Computed values

* GaZn2CaSi (#107), constrained to the SrZn2GaSi lattice: DFT (r2SCAN) calculated band gap 0.00 eV
* fluorite-type SrCl2, -1.6% strain applied along the [110] axis: HISS+SOC calculated band gap 7.30 eV; vs measured: unstrained SrCl2 (Fm-3m): band gap 7.5 eV
* InAu2Sb (R-3m), +0.8% uniaxial strain along [1-100]: DFT (PBEsol) calculated band gap 0.00 eV
* ordered Si0.5Sn0.25Ge0.25 (#42): DFT (PBEsol) calculated band gap 0.00 eV
* MoHf2SiC4 (#156), +2.25% strain applied along the [1-100] axis: DFT (PBEsol) calculated band gap 0.00 eV
* ZnBeS2 (#115), -1.5% strain applied along the [001] axis: LAK calculated band gap 4.01 eV
* HfNbC2 (R-3m): HSEsol calculated band gap 0.00 eV
* Cu2Mo (#123): hybrid DFT (HSE06) calculated band gap 0.00 eV